Computed values

1. (110) Pd4Au5 surface [I4/mmm], 12.0 Å film: r2SCAN surface energy 1.33 J/m²
2. (001) pyrite-type plumbic oxide surface [Pa-3], 5.4 Å film: r2SCAN surface energy 1.08 J/m²